{"formula": "α-cristobalite SiO2(101) with 2.4 -OSi(CH3)3 nm⁻² and 2.4 OH nm⁻²", "case": "etch step (*O)Si(CH3)3 + HF(g) → (*O)SiF(CH3)2 + CH4(g) (HF replacing CH3), simulation cell with a 1.63 nm² cross-section parallel to the surface", "xc": "HSE06-D3(BJ)//r2SCAN+rVV10", "remark": "not checked against measurements; a better way to the gas may need less", "desorption energy of the gaseous product [eV]": 0.20}
{"formula": "(2×1)-reconstructed Si(100) surface with each dimer atom capped by a single Cl", "case": "etch step (*Si)2(*SiCl)SiCl → the surface without it + SiCl2(g) (SiCl2 leaving, with its neighbour's Cl; biaxially strained by -2%), computational cell spanning 1.14 nm² in the surface plane", "xc": "HSE06-D3(BJ)//r2SCAN+rVV10", "remark": "r2SCAN+rVV10 missed its lab check on desorption; for the first to leave a perfect terrace; the product is barely a minimum", "desorption energy of the gaseous product [eV]": 0.63}